Relaxed structures from a DFT study of interstitial H near the interface of pseudomorphic Al0.5Ga0.5N on GaN(0001)

They can include metastable forms and reference structures, such as a clean host or a free molecule. Learned potentials proposed many of the starting structures, and made any amorphous part.

A periodic cell (Al40Ga120HN160, net moment 1 μB), relaxed in r2SCAN:
321
Lattice="12.7344 0 0 0 11.0283 0 0 0 25.6158" pbc="T T T"
N 3.355 7.511 0.611
N 3.184 1.837 0.677
N 9.553 1.832 0.676
N 12.728 1.799 0.714
N 6.383 1.86 0.719
N 1.563 4.53 0.678
N 4.763 4.601 0.718
N 7.955 4.601 0.674
N 11.138 4.588 0.728
N 12.717 7.332 0.689
H 2.357 7.359 0.729
N 6.356 7.357 0.671
N 9.532 7.359 0.715
N 1.606 10.103 0.721
N 7.971 10.114 0.72
N 11.152 10.087 0.679
N 4.821 10.161 0.663
Ga 11.126 0.892 1.34
Ga 4.794 0.951 1.34
Ga 9.531 3.664 1.341
Ga 7.94 6.432 1.338
Ga 6.377 9.196 1.336
Ga 1.6 0.92 1.353
Ga 7.966 0.925 1.351
Ga 12.687 3.597 1.358
Ga 3.185 3.658 1.353
Ga 6.375 3.689 1.351
Ga 4.805 6.418 1.36
Ga 11.075 6.427 1.359
Ga 0.006 9.188 1.357
Ga 9.557 9.195 1.355
Ga 3.252 9.319 1.364
Ga 1.21 6.155 1.529
N 1.592 0.915 3.304
N 4.775 0.92 3.296
N 7.957 0.919 3.303
N 11.136 0.911 3.296
N 3.176 3.67 3.304
N 6.362 3.681 3.302
N 9.542 3.672 3.296
N 12.729 3.666 3.308
N 4.762 6.432 3.296
N 7.947 6.431 3.293
N 11.134 6.43 3.308
N 3.188 9.195 3.297
N 6.364 9.188 3.292
N 9.55 9.187 3.305
N 12.733 9.183 3.306
N 1.558 6.404 3.353
Ga 3.186 1.828 3.95
Ga 6.367 1.84 3.943
Ga 9.547 1.835 3.945
Ga 12.726 1.821 3.95
Ga 4.771 4.59 3.947
Ga 7.954 4.595 3.945
Ga 3.181 7.356 3.933
Ga 6.362 7.355 3.943
Ga 9.534 7.351 3.947
Ga 1.589 10.108 3.948
Ga 7.956 10.109 3.94
Ga 11.136 10.107 3.95
Ga 1.59 4.544 3.998
Ga 11.13 4.586 3.95
Ga 12.697 7.367 3.99
Ga 4.785 10.114 3.951
N 3.181 1.834 5.9
N 6.364 1.837 5.896
N 9.547 1.835 5.897
N 12.73 1.832 5.9
N 1.586 4.583 5.926
N 4.769 4.593 5.897
N 7.954 4.594 5.897
N 11.138 4.591 5.9
N 3.172 7.349 5.883
N 6.359 7.35 5.894
N 9.543 7.349 5.898
N 12.723 7.351 5.921
N 1.588 10.105 5.898
N 4.772 10.107 5.899
N 7.955 10.107 5.894
N 11.139 10.106 5.9
Ga 1.589 0.916 6.542
Ga 4.775 0.917 6.539
Ga 7.955 0.916 6.536
Ga 11.136 0.915 6.54
Ga 6.364 3.674 6.538
Ga 9.544 3.672 6.539
Ga 1.587 6.43 6.545
Ga 4.767 6.432 6.535
Ga 7.951 6.43 6.537
Ga 11.128 6.427 6.55
Ga 3.18 9.187 6.537
Ga 6.365 9.188 6.537
Ga 9.545 9.188 6.539
Ga 12.73 9.194 6.549
Ga 3.187 3.667 6.551
Ga 12.722 3.666 6.552
N 1.59 0.916 8.496
N 4.774 0.917 8.492
N 7.957 0.917 8.492
N 11.14 0.917 8.493
N 3.183 3.672 8.499
N 6.364 3.674 8.493
N 9.548 3.674 8.492
N 12.73 3.672 8.502
N 1.59 6.431 8.494
N 4.771 6.432 8.491
N 7.955 6.431 8.49
N 11.138 6.429 8.5
N 3.182 9.187 8.492
N 6.366 9.188 8.49
N 9.548 9.188 8.494
N 12.733 9.19 8.498
Ga 3.184 1.834 9.131
Ga 6.365 1.836 9.129
Ga 9.549 1.836 9.127
Ga 12.731 1.833 9.134
Ga 1.591 4.593 9.13
Ga 4.774 4.594 9.131
Ga 7.957 4.594 9.127
Ga 11.136 4.591 9.135
Ga 3.18 7.35 9.132
Ga 6.365 7.351 9.126
Ga 9.545 7.35 9.132
Ga 12.732 7.351 9.13
Ga 1.59 10.106 9.133
Ga 4.775 10.107 9.126
Ga 7.956 10.107 9.129
Ga 11.14 10.108 9.13
N 3.185 1.838 11.085
N 6.364 1.836 11.087
N 9.552 1.838 11.082
N 12.731 1.835 11.091
N 1.593 4.595 11.084
N 4.773 4.594 11.088
N 7.96 4.596 11.082
N 11.139 4.592 11.091
N 3.18 7.35 11.089
N 9.547 7.35 11.089
N 0.001 7.352 11.084
N 6.368 7.352 11.081
N 1.589 10.107 11.089
N 4.777 10.109 11.081
N 7.956 10.107 11.087
N 11.144 10.109 11.084
Ga 1.593 0.918 11.715
Ga 4.774 0.917 11.723
Ga 7.96 0.919 11.712
Ga 11.139 0.917 11.725
Ga 0.001 3.676 11.715
Ga 3.182 3.674 11.724
Ga 6.368 3.676 11.713
Ga 9.547 3.674 11.725
Ga 1.589 6.431 11.725
Ga 4.777 6.434 11.714
Ga 7.956 6.431 11.723
Ga 11.143 6.433 11.714
Ga 3.185 9.19 11.714
Ga 6.365 9.188 11.723
Ga 9.551 9.19 11.713
Ga 12.732 9.188 11.725
N 1.626 0.938 13.669
N 4.747 0.901 13.691
N 7.994 0.938 13.667
N 11.114 0.901 13.692
N 0.034 3.695 13.669
N 3.155 3.659 13.692
N 6.401 3.695 13.667
N 9.522 3.658 13.692
N 1.563 6.416 13.693
N 7.93 6.416 13.691
N 4.809 6.452 13.668
N 11.177 6.452 13.668
N 3.218 9.209 13.668
N 6.338 9.172 13.691
N 9.585 9.209 13.668
N 12.706 9.172 13.693
Ga 0.004 1.839 14.281
Al 3.187 1.839 14.268
Ga 6.372 1.839 14.279
Al 9.554 1.839 14.269
Al 1.595 4.596 14.269
Ga 4.779 4.596 14.28
Al 7.962 4.596 14.268
Ga 11.146 4.596 14.281
Al 0.003 7.353 14.269
Ga 3.188 7.354 14.281
Al 6.37 7.353 14.268
Ga 9.555 7.354 14.28
Ga 1.596 10.11 14.281
Al 4.779 10.11 14.268
Ga 7.963 10.111 14.279
Al 11.146 10.11 14.269
N 3.155 1.821 16.164
N 9.523 1.82 16.165
N 0.034 1.857 16.241
N 6.402 1.857 16.239
N 1.563 4.578 16.166
N 4.81 4.614 16.241
N 7.931 4.577 16.164
N 11.177 4.614 16.242
N 6.339 7.334 16.165
N 12.706 7.334 16.166
N 3.218 7.371 16.242
N 9.586 7.371 16.241
N 1.626 10.128 16.242
N 4.747 10.092 16.165
N 7.995 10.128 16.239
N 11.114 10.092 16.165
Al 1.6 0.924 16.799
Ga 4.773 0.918 16.801
Al 7.969 0.923 16.799
Ga 11.139 0.916 16.805
Al 0.009 3.68 16.801
Ga 3.18 3.673 16.803
Al 6.377 3.68 16.798
Ga 9.548 3.673 16.804
Ga 1.589 6.43 16.805
Al 4.785 6.437 16.799
Ga 7.958 6.43 16.802
Al 11.152 6.437 16.801
Al 3.193 9.195 16.8
Ga 6.366 9.188 16.8
Al 9.56 9.194 16.8
Ga 12.731 9.187 16.804
N 1.633 0.944 18.694
N 8.002 0.942 18.694
N 0.041 3.699 18.697
N 6.41 3.699 18.692
N 4.818 6.456 18.696
N 11.186 6.456 18.697
N 3.226 9.215 18.696
N 9.594 9.213 18.695
N 4.75 0.907 18.762
N 11.117 0.902 18.767
N 3.156 3.661 18.765
N 9.526 3.659 18.766
N 1.567 6.418 18.769
N 7.936 6.417 18.763
N 6.344 9.176 18.76
N 12.708 9.173 18.766
Ga 0.013 1.845 19.33
Al 3.185 1.839 19.327
Ga 6.383 1.846 19.327
Al 9.553 1.838 19.329
Al 1.594 4.595 19.33
Ga 4.79 4.599 19.323
Al 7.962 4.595 19.328
Ga 11.156 4.602 19.331
Al 0.003 7.352 19.331
Ga 3.199 7.36 19.327
Al 6.374 7.354 19.322
Ga 9.566 7.359 19.33
Ga 1.603 10.118 19.324
Al 4.782 10.113 19.321
Ga 7.975 10.117 19.328
Al 11.146 10.109 19.33
N 3.155 1.823 21.221
N 9.524 1.82 21.223
N 1.563 4.579 21.227
N 7.932 4.578 21.221
N 6.348 7.338 21.213
N 12.709 7.334 21.228
N 4.757 10.1 21.212
N 11.118 10.09 21.225
N 0.037 1.86 21.295
N 6.41 1.862 21.29
N 4.815 4.612 21.286
N 11.181 4.616 21.295
N 3.228 7.378 21.297
N 9.594 7.373 21.294
N 1.627 10.135 21.287
N 8.002 10.131 21.291
Al 4.803 6.434 21.834
Al 3.201 9.216 21.833
Al 1.603 0.927 21.857
Ga 4.778 0.924 21.852
Al 7.972 0.925 21.858
Ga 11.14 0.915 21.858
Al 0.009 3.681 21.86
Ga 3.183 3.674 21.856
Al 6.381 3.682 21.856
Ga 9.548 3.672 21.858
Ga 1.592 6.431 21.853
Ga 7.961 6.431 21.854
Al 11.155 6.437 21.861
Ga 0.001 9.188 21.859
Ga 6.37 9.191 21.852
Al 9.564 9.196 21.859
N 4.846 6.449 23.727
N 3.24 9.249 23.723
N 1.636 0.944 23.754
N 4.752 0.918 23.811
N 8.002 0.943 23.754
N 11.114 0.895 23.819
N 0.042 3.7 23.758
N 3.154 3.663 23.821
N 6.41 3.705 23.752
N 9.522 3.656 23.82
N 1.589 6.425 23.833
N 7.937 6.417 23.815
N 11.192 6.454 23.761
N 6.344 9.176 23.814
N 9.597 9.213 23.755
N 12.715 9.166 23.827
Ga 3.248 7.388 24.26
Ga 0.009 1.836 24.376
Al 3.189 1.841 24.392
Al 9.554 1.835 24.393
Ga 6.384 1.851 24.383
Al 1.595 4.595 24.383
Ga 4.788 4.6 24.378
Al 7.963 4.598 24.391
Ga 11.149 4.596 24.385
Al 0.011 7.346 24.388
Al 6.382 7.357 24.385
Ga 9.562 7.359 24.378
Ga 1.61 10.117 24.378
Al 4.795 10.132 24.379
Ga 7.976 10.117 24.384
Al 11.149 10.104 24.395

A periodic cell (Al40Ga120HN160, net moment 1 μB), relaxed in r2SCAN:
321
Lattice="12.7344 0 0 0 11.0283 0 0 0 25.6158" pbc="T T T"
N 3.18 1.796 0.649
N -0.001 1.835 0.715
N 6.37 1.835 0.716
N 9.548 1.834 0.671
N 1.583 4.586 0.661
N 4.779 4.587 0.709
N 7.956 4.591 0.672
N 11.142 4.594 0.717
N 3.184 7.343 0.724
N 6.365 7.345 0.673
N 12.73 7.345 0.673
N 9.551 7.35 0.718
N 1.592 10.101 0.718
N 4.774 10.099 0.671
N 7.96 10.106 0.717
N 11.139 10.104 0.671
Ga 3.176 3.624 1.174
Ga 1.584 0.908 1.329
Ga 4.781 0.902 1.316
Ga 7.967 0.917 1.341
Ga 11.133 0.91 1.329
Ga 6.379 3.673 1.337
Ga 9.544 3.668 1.327
Ga 12.73 3.673 1.337
Ga 1.578 6.428 1.325
Ga 4.787 6.433 1.337
Ga 7.956 6.427 1.332
Ga 11.143 6.433 1.344
Ga 3.188 9.187 1.342
Ga 6.365 9.183 1.328
Ga 9.555 9.19 1.343
Ga 12.724 9.183 1.328
H 3.192 4.798 2.903
N 3.178 3.821 3.238
N 1.597 0.946 3.288
N 4.771 0.943 3.28
N 7.962 0.918 3.295
N 11.139 0.916 3.288
N 6.397 3.668 3.295
N 9.549 3.671 3.286
N 12.707 3.668 3.295
N 1.588 6.421 3.296
N 4.779 6.423 3.305
N 7.956 6.434 3.292
N 11.144 6.437 3.299
N 0 9.198 3.287
N 3.185 9.193 3.298
N 6.363 9.198 3.287
N 9.552 9.192 3.296
Ga 6.383 1.833 3.939
Ga 9.551 1.837 3.937
Ga 12.716 1.834 3.939
Ga 7.983 4.601 3.94
Ga 11.118 4.6 3.936
Ga 3.182 7.358 3.946
Ga 6.375 7.367 3.937
Ga 9.549 7.357 3.934
Ga 12.727 7.367 3.937
Ga 1.589 10.11 3.931
Ga 4.777 10.11 3.935
Ga 7.962 10.109 3.933
Ga 11.139 10.111 3.936
Ga 3.185 1.779 3.951
Ga 1.459 4.619 4.012
Ga 4.91 4.618 4.012
N 6.369 1.844 5.891
N 9.55 1.843 5.891
N 12.73 1.844 5.89
N 3.183 1.866 5.872
N 1.578 4.602 5.923
N 4.787 4.601 5.922
N 7.959 4.601 5.893
N 11.139 4.6 5.891
N -0.001 7.36 5.89
N 3.182 7.358 5.896
N 6.365 7.36 5.891
N 9.549 7.356 5.889
N 1.592 10.122 5.885
N 4.773 10.122 5.887
N 7.958 10.113 5.888
N 11.141 10.114 5.89
Ga 1.584 0.928 6.533
Ga 4.781 0.928 6.533
Ga 7.962 0.919 6.533
Ga 11.137 0.92 6.533
Ga 3.182 3.692 6.543
Ga 9.55 3.679 6.536
Ga 7.959 6.44 6.533
Ga 11.139 6.44 6.533
Ga 1.587 6.453 6.548
Ga 4.777 6.453 6.548
Ga 3.182 9.201 6.533
Ga 6.368 9.2 6.531
Ga 9.549 9.193 6.531
Ga 12.732 9.2 6.531
Ga 6.385 3.673 6.556
Ga 12.714 3.673 6.555
N 1.593 0.927 8.484
N 4.772 0.927 8.482
N 7.958 0.923 8.488
N 11.142 0.923 8.486
N 3.183 3.683 8.487
N 6.369 3.679 8.501
N 9.55 3.68 8.488
N 12.73 3.679 8.5
N 1.591 6.44 8.493
N 4.774 6.44 8.496
N 7.958 6.438 8.486
N 11.142 6.438 8.489
N 0 9.196 8.484
N 3.182 9.196 8.486
N 6.365 9.196 8.484
N 9.55 9.194 8.487
Ga 3.184 1.844 9.127
Ga 6.367 1.838 9.131
Ga 9.551 1.842 9.125
Ga 12.731 1.839 9.13
Ga 1.59 4.601 9.129
Ga 4.775 4.6 9.131
Ga 7.963 4.602 9.129
Ga 11.137 4.601 9.132
Ga 3.181 7.359 9.132
Ga 6.37 7.36 9.126
Ga 9.549 7.356 9.125
Ga 12.732 7.36 9.126
Ga 1.59 10.114 9.125
Ga 4.775 10.115 9.122
Ga 7.958 10.112 9.125
Ga 11.142 10.114 9.123
N 3.184 1.843 11.078
N 6.363 1.839 11.085
N 9.551 1.842 11.079
N 12.73 1.839 11.085
N 1.592 4.6 11.08
N 4.771 4.597 11.086
N 7.96 4.6 11.082
N 11.138 4.597 11.087
N 0 7.357 11.079
N 3.179 7.355 11.086
N 6.368 7.357 11.079
N 9.546 7.354 11.083
N 1.588 10.112 11.082
N 4.776 10.115 11.076
N 7.955 10.111 11.082
N 11.143 10.113 11.077
Ga 1.592 0.923 11.712
Ga 4.771 0.92 11.723
Ga 7.959 0.922 11.711
Ga 11.138 0.92 11.722
Ga -0.001 3.679 11.712
Ga 3.18 3.678 11.724
Ga 6.367 3.68 11.712
Ga 9.547 3.677 11.723
Ga 1.587 6.436 11.723
Ga 4.776 6.438 11.712
Ga 7.956 6.436 11.723
Ga 11.142 6.438 11.712
Ga 3.183 9.196 11.711
Ga 6.363 9.193 11.721
Ga 9.55 9.194 11.71
Ga 12.731 9.193 11.721
N 1.623 0.939 13.665
N 4.743 0.902 13.689
N 7.99 0.939 13.664
N 11.11 0.902 13.688
N 0.031 3.696 13.665
N 3.151 3.659 13.69
N 6.398 3.696 13.665
N 9.518 3.659 13.69
N 1.559 6.416 13.689
N 7.927 6.417 13.689
N 4.806 6.453 13.665
N 11.173 6.453 13.665
N 3.214 9.21 13.664
N 6.335 9.174 13.688
N 9.582 9.21 13.663
N 12.702 9.174 13.688
Ga 0 1.84 14.278
Al 3.183 1.839 14.268
Ga 6.368 1.84 14.278
Al 9.55 1.839 14.267
Al 1.591 4.596 14.268
Ga 4.776 4.597 14.279
Al 7.958 4.596 14.267
Ga 11.143 4.597 14.278
Al -0.001 7.354 14.267
Ga 3.184 7.354 14.278
Al 6.366 7.354 14.267
Ga 9.551 7.355 14.278
Ga 1.592 10.111 14.278
Al 4.774 10.111 14.267
Ga 7.959 10.111 14.278
Al 11.142 10.11 14.266
N 3.149 1.819 16.163
N 9.517 1.818 16.162
N 0.029 1.855 16.238
N 6.396 1.855 16.238
N 1.558 4.576 16.163
N 4.804 4.612 16.239
N 7.925 4.576 16.163
N 11.171 4.612 16.238
N 6.333 7.333 16.162
N 12.7 7.333 16.162
N 3.212 7.369 16.238
N 9.579 7.369 16.238
N 1.62 10.126 16.238
N 4.741 10.09 16.163
N 7.988 10.126 16.237
N 11.108 10.089 16.162
Al 1.595 0.921 16.799
Ga 4.766 0.914 16.803
Al 7.962 0.921 16.798
Ga 11.133 0.914 16.802
Al 0.003 3.678 16.799
Ga 3.175 3.671 16.803
Al 6.37 3.678 16.799
Ga 9.542 3.671 16.802
Ga 1.583 6.428 16.803
Al 4.779 6.435 16.799
Ga 7.95 6.428 16.802
Al 11.146 6.435 16.798
Al 3.187 9.192 16.798
Ga 6.359 9.185 16.802
Al 9.554 9.192 16.798
Ga 12.725 9.185 16.802
N 1.626 0.937 18.694
N 7.993 0.937 18.692
N 0.034 3.695 18.694
N 6.401 3.695 18.694
N 4.809 6.451 18.694
N 11.176 6.452 18.692
N 3.218 9.208 18.692
N 9.585 9.209 18.692
N 4.742 0.898 18.764
N 11.109 0.898 18.762
N 3.151 3.655 18.765
N 9.518 3.655 18.762
N 1.559 6.412 18.764
N 7.926 6.413 18.763
N 6.334 9.169 18.763
N 12.701 9.169 18.763
Ga 0.005 1.84 19.326
Al 3.178 1.833 19.328
Ga 6.375 1.84 19.326
Al 9.545 1.833 19.327
Al 1.586 4.59 19.328
Ga 4.782 4.597 19.328
Al 7.954 4.591 19.327
Ga 11.148 4.598 19.327
Al 6.362 7.347 19.328
Al 12.728 7.347 19.327
Ga 3.19 7.354 19.328
Ga 9.557 7.355 19.328
Ga 1.598 10.11 19.327
Al 4.77 10.103 19.327
Ga 7.966 10.111 19.328
Al 11.137 10.104 19.328
N 3.147 1.813 21.223
N 9.514 1.814 21.22
N 1.555 4.571 21.223
N 7.923 4.572 21.219
N 6.331 7.328 21.22
N 12.697 7.328 21.22
N 4.739 10.083 21.22
N 11.106 10.085 21.22
N 0.029 1.852 21.289
N 6.399 1.852 21.289
N 4.806 4.609 21.294
N 11.172 4.61 21.29
N 3.214 7.367 21.291
N 9.581 7.367 21.291
N 1.622 10.121 21.29
N 7.99 10.124 21.29
Ga 4.77 0.907 21.849
Al 1.591 0.915 21.851
Al 7.964 0.917 21.856
Ga 11.131 0.91 21.855
Al 0 3.674 21.853
Ga 3.174 3.667 21.853
Al 6.374 3.674 21.853
Ga 9.541 3.667 21.855
Ga 1.581 6.427 21.853
Al 4.779 6.434 21.855
Ga 7.95 6.425 21.855
Al 11.145 6.432 21.857
Al 3.187 9.188 21.857
Ga 6.359 9.181 21.855
Al 9.554 9.189 21.857
Ga 12.723 9.181 21.855
N 1.621 0.93 23.746
N 0.03 3.691 23.748
N 6.407 3.691 23.749
N 4.746 0.889 23.81
N 7.995 0.935 23.752
N 11.106 0.894 23.815
N 3.148 3.648 23.823
N 9.516 3.652 23.815
N 1.555 6.411 23.815
N 7.924 6.409 23.816
N 11.177 6.45 23.752
N 4.811 6.452 23.752
N 3.219 9.205 23.754
N 6.334 9.165 23.816
N 9.586 9.207 23.752
N 12.697 9.165 23.816
Ga 0 1.836 24.376
Al 3.18 1.813 24.359
Ga 6.375 1.835 24.376
Al 9.547 1.832 24.388
Al 1.578 4.592 24.371
Ga 4.791 4.598 24.363
Al 7.958 4.59 24.388
Ga 11.144 4.595 24.38
Ga 3.187 7.35 24.382
Al 6.367 7.347 24.388
Al 12.728 7.347 24.388
Ga 9.555 7.352 24.382
Ga 1.594 10.103 24.378
Al 4.774 10.098 24.386
Ga 7.965 10.108 24.381
Al 11.137 10.103 24.389

A periodic cell (Al40Ga120HN160, charge -1), relaxed in r2SCAN:
321
Lattice="12.7344 0 0 0 11.0283 0 0 0 25.6158" pbc="T T T"
N 1.512 4.552 0.612
N 6.381 1.828 0.727
N 9.547 1.829 0.684
N 12.72 1.829 0.728
N 3.18 1.883 0.7
N 4.849 4.555 0.658
N 7.97 4.592 0.68
N 11.128 4.595 0.728
N 0.029 7.333 0.701
N 6.33 7.333 0.7
N 9.55 7.344 0.735
N 3.183 7.444 0.66
N 1.584 10.138 0.73
N 4.778 10.136 0.683
N 7.957 10.096 0.733
N 11.14 10.095 0.687
Ga 4.758 0.944 1.339
Ga 11.135 0.903 1.339
Ga 6.389 3.67 1.337
Ga 9.543 3.671 1.339
Ga 12.721 3.672 1.339
Ga 7.93 6.43 1.338
Ga 0.007 9.169 1.339
Ga 3.186 9.223 1.337
Ga 6.344 9.169 1.338
Ga 7.963 0.908 1.351
Ga 1.605 0.951 1.352
Ga 3.175 3.802 1.374
Ga 1.692 6.368 1.374
Ga 4.67 6.377 1.383
Ga 11.167 6.437 1.351
Ga 9.554 9.182 1.353
H 3.17 5.51 2.008
N 1.587 0.911 3.313
N 4.775 0.909 3.305
N 7.96 0.923 3.309
N 11.136 0.921 3.302
N 0.001 3.678 3.305
N 6.365 3.678 3.303
N 9.546 3.676 3.302
N 7.96 6.432 3.303
N 11.134 6.434 3.311
N 3.182 9.188 3.304
N 6.37 9.194 3.303
N 9.55 9.192 3.311
N 12.721 9.194 3.304
N 3.179 3.625 3.36
N 1.544 6.457 3.36
N 4.812 6.456 3.362
Ga 0 1.84 3.93
Ga 6.36 1.84 3.929
Ga 9.549 1.841 3.934
Ga 1.6 4.601 3.938
Ga 4.762 4.599 3.934
Ga 7.953 4.597 3.933
Ga 11.143 4.596 3.93
Ga 3.179 7.341 3.934
Ga 9.546 7.349 3.931
Ga 1.586 10.101 3.928
Ga 4.775 10.102 3.932
Ga 7.956 10.112 3.931
Ga 11.139 10.114 3.935
Ga 3.182 1.814 3.953
Ga 6.383 7.362 3.95
Ga 12.712 7.364 3.953
N 3.181 1.823 5.918
N 6.364 1.837 5.896
N 9.548 1.84 5.896
N 12.731 1.837 5.896
N 1.587 4.594 5.907
N 4.774 4.593 5.905
N 7.956 4.595 5.897
N 11.139 4.595 5.896
N 3.18 7.354 5.905
N 6.375 7.358 5.915
N 9.547 7.353 5.897
N 12.719 7.358 5.918
N 1.586 10.105 5.896
N 4.774 10.106 5.898
N 7.957 10.112 5.896
N 11.138 10.112 5.898
Ga 1.585 0.913 6.529
Ga 4.775 0.914 6.529
Ga 7.955 0.92 6.523
Ga 11.139 0.921 6.524
Ga 3.181 3.671 6.521
Ga 6.363 3.676 6.525
Ga 9.548 3.678 6.522
Ga 12.731 3.676 6.525
Ga 1.585 6.435 6.521
Ga 4.774 6.434 6.521
Ga 7.959 6.433 6.53
Ga 11.135 6.432 6.53
Ga 3.18 9.189 6.525
Ga 6.367 9.193 6.529
Ga 9.547 9.19 6.524
Ga 12.729 9.193 6.53
N 1.585 0.917 8.492
N 4.774 0.917 8.49
N 7.956 0.919 8.487
N 11.138 0.919 8.485
N 3.18 3.675 8.486
N 6.365 3.675 8.489
N 9.547 3.676 8.484
N 12.728 3.675 8.489
N 1.587 6.434 8.486
N 4.772 6.433 8.489
N 7.957 6.431 8.49
N 11.136 6.431 8.493
N 3.179 9.191 8.49
N 6.364 9.192 8.49
N 9.546 9.19 8.488
N 12.729 9.192 8.491
Ga 3.181 1.838 9.112
Ga 6.363 1.837 9.117
Ga 9.548 1.839 9.113
Ga 12.728 1.837 9.117
Ga 1.589 4.595 9.111
Ga 4.77 4.594 9.113
Ga 7.957 4.594 9.115
Ga 11.137 4.593 9.118
Ga 3.179 7.351 9.114
Ga 6.364 7.352 9.113
Ga 9.546 7.352 9.119
Ga 12.731 7.352 9.113
Ga 1.587 10.108 9.119
Ga 4.773 10.109 9.117
Ga 7.955 10.109 9.117
Ga 11.139 10.111 9.115
N 3.182 1.838 11.072
N 6.361 1.836 11.079
N 9.549 1.839 11.072
N 12.727 1.836 11.079
N 1.589 4.596 11.071
N 4.769 4.593 11.077
N 7.958 4.595 11.074
N 11.136 4.593 11.079
N 3.177 7.35 11.077
N 6.366 7.353 11.072
N 9.544 7.351 11.08
N 12.732 7.353 11.073
N 1.585 10.107 11.081
N 4.774 10.11 11.075
N 7.953 10.108 11.079
N 11.14 10.111 11.073
Ga 1.589 0.919 11.702
Ga 4.769 0.918 11.712
Ga 7.957 0.92 11.703
Ga 11.136 0.918 11.713
Ga 3.178 3.675 11.71
Ga 6.364 3.677 11.701
Ga 9.545 3.674 11.713
Ga 12.732 3.677 11.701
Ga 1.586 6.431 11.711
Ga 4.773 6.433 11.7
Ga 7.953 6.431 11.713
Ga 11.14 6.434 11.702
Ga 3.181 9.19 11.702
Ga 6.362 9.188 11.712
Ga 9.548 9.191 11.703
Ga 12.728 9.188 11.712
N 1.619 0.937 13.656
N 4.741 0.901 13.68
N 7.987 0.937 13.656
N 11.107 0.901 13.68
N 0.028 3.694 13.656
N 3.149 3.658 13.678
N 6.395 3.694 13.656
N 9.516 3.657 13.68
N 1.557 6.415 13.679
N 7.924 6.415 13.68
N 4.803 6.452 13.655
N 11.17 6.451 13.656
N 3.212 9.208 13.656
N 6.333 9.172 13.68
N 9.579 9.209 13.657
N 12.699 9.172 13.68
Al 3.18 1.838 14.259
Ga 6.365 1.839 14.272
Al 9.547 1.838 14.261
Ga 12.732 1.839 14.272
Al 1.588 4.595 14.259
Ga 4.773 4.596 14.271
Al 7.956 4.595 14.26
Ga 11.14 4.596 14.272
Ga 3.181 7.353 14.272
Al 6.364 7.352 14.26
Ga 9.548 7.353 14.273
Al 12.731 7.352 14.26
Ga 1.589 10.11 14.272
Al 4.772 10.109 14.26
Ga 7.957 10.11 14.273
Al 11.139 10.109 14.261
N 3.147 1.819 16.152
N 9.514 1.818 16.155
N 0.025 1.855 16.229
N 6.394 1.855 16.229
N 1.555 4.576 16.153
N 4.802 4.612 16.228
N 7.923 4.576 16.154
N 11.168 4.613 16.229
N 6.331 7.333 16.153
N 12.697 7.333 16.153
N 3.21 7.37 16.229
N 9.577 7.37 16.229
N 1.618 10.126 16.229
N 4.739 10.09 16.153
N 7.986 10.126 16.23
N 11.105 10.09 16.155
Al 1.593 0.922 16.794
Ga 4.764 0.914 16.799
Al 7.96 0.921 16.797
Ga 11.131 0.913 16.802
Al 0 3.679 16.796
Ga 3.172 3.671 16.799
Al 6.369 3.679 16.796
Ga 9.539 3.671 16.801
Ga 1.58 6.429 16.8
Al 4.777 6.436 16.795
Ga 7.948 6.429 16.801
Al 11.143 6.436 16.796
Al 3.185 9.194 16.796
Ga 6.356 9.186 16.801
Al 9.552 9.193 16.799
Ga 12.723 9.186 16.801
N 1.623 0.94 18.683
N 7.992 0.938 18.688
N 0.03 3.696 18.686
N 6.401 3.696 18.686
N 4.808 6.455 18.685
N 11.173 6.455 18.686
N 3.216 9.213 18.686
N 9.583 9.21 18.69
N 4.74 0.901 18.753
N 11.106 0.898 18.758
N 3.148 3.657 18.753
N 9.516 3.656 18.756
N 1.556 6.416 18.755
N 7.925 6.415 18.756
N 6.333 9.172 18.756
N 12.698 9.172 18.756
Ga 0.005 1.84 19.331
Al 3.176 1.835 19.328
Ga 6.372 1.841 19.331
Al 9.543 1.834 19.333
Al 1.583 4.593 19.326
Ga 4.781 4.6 19.328
Al 7.953 4.594 19.329
Ga 11.146 4.601 19.331
Ga 3.188 7.359 19.329
Al 6.361 7.351 19.33
Ga 9.556 7.356 19.337
Al 12.725 7.35 19.33
Ga 1.595 10.116 19.332
Al 4.77 10.108 19.33
Ga 7.964 10.113 19.337
Al 11.135 10.105 19.335
N 3.145 1.816 21.213
N 9.513 1.816 21.221
N 1.551 4.574 21.21
N 7.925 4.577 21.215
N 6.332 7.334 21.215
N 12.693 7.333 21.216
N 4.742 10.093 21.216
N 11.104 10.086 21.224
N 0.027 1.852 21.284
N 6.398 1.852 21.285
N 4.807 4.613 21.281
N 11.167 4.616 21.285
N 3.213 7.375 21.282
N 9.579 7.369 21.294
N 1.617 10.132 21.287
N 7.988 10.125 21.294
Al 1.595 0.925 21.869
Ga 4.762 0.918 21.87
Al 7.961 0.919 21.869
Ga 11.131 0.911 21.869
Ga 3.172 3.671 21.857
Al 6.376 3.676 21.854
Ga 9.539 3.671 21.867
Al 12.73 3.676 21.852
Ga 1.579 6.429 21.858
Al 4.779 6.438 21.858
Ga 7.944 6.429 21.872
Al 11.147 6.437 21.872
Al 3.186 9.203 21.857
Ga 6.353 9.183 21.872
Al 9.553 9.191 21.872
Ga 12.725 9.182 21.873
N 0.016 3.688 23.731
N 6.42 3.688 23.734
N 4.808 6.456 23.738
N 3.218 9.237 23.736
N 4.737 0.911 23.823
N 7.995 0.933 23.759
N 11.105 0.892 23.823
N 1.628 0.951 23.76
N 3.146 3.662 23.799
N 9.516 3.652 23.82
N 1.557 6.413 23.8
N 7.918 6.413 23.827
N 11.181 6.454 23.764
N 6.326 9.168 23.827
N 9.585 9.206 23.762
N 12.703 9.167 23.827
Ga 0.001 1.843 24.395
Ga 6.373 1.843 24.394
Al 9.546 1.831 24.403
Al 3.178 1.858 24.421
Al 1.571 4.586 24.372
Ga 4.792 4.592 24.365
Al 7.955 4.59 24.4
Ga 11.147 4.596 24.395
Al 0.011 7.342 24.423
Al 6.346 7.343 24.422
Ga 9.554 7.35 24.403
Ga 3.187 7.375 24.366
Ga 1.598 10.122 24.398
Al 4.768 10.118 24.404
Ga 7.96 10.105 24.4
Al 11.14 10.1 24.407
